First-principles data

With DFT-PBE, we obtain for AlIn2SbAs2 (P3m1, #156) a lattice constant a of 4.362 Å, a lattice constant c of 10.73 Å, a density of 4.963 g/cm³, a mean distance to the nearest neighbour of 2.613 Å and a shortest distance between two atoms of 2.478 Å.
Calculations on Sn substituting for In (next to 4 P) in In5N2P2As (I-4m2) (20% Sn) with DFT-PBEsol yield a lattice constant a of 3.953 Å, a lattice constant c of 27.93 Å, a mean distance from the doped site to its 4 nearest neighbours of 2.519 Å and a change in volume per atom of 1.714 %.